Computed values

formula; symmetry; case; theory; remark; result
monoclinic HfO2; P21/c; F on O's site next to Lu on Hf's site, on the O site with 3 Hf neighbours at a mean 2.08 Å, net spin 0 μB at charge 0 and 1 μB at charge -1; DFT-r2SCAN; "depends on the cell's size; one charge would lose its carrier to a band; from an extrapolated curve; such barriers missed their lab check, and real ones can be far lower"; ΔEb for electron capture, q = 0 (classical, from potential energy curves along the configuration coordinate) 0.23 eV
β-silicon carbide; -; Sc_Si, spin-polarized, total moment 1 μB at charge state 0 and 0 μB at charge state -1; DD-r²SCAN; such barriers missed their lab check, and real ones can be far lower; "ΔEb for electron capture, q = 0 (classical, from potential energy curves along the configuration coordinate) 0.91 eV; Marcus activation energy for electron capture by the defect in charge state 0 1.02 eV; Marcus barrier height for hole trapping at the defect with charge -1 0.03 eV"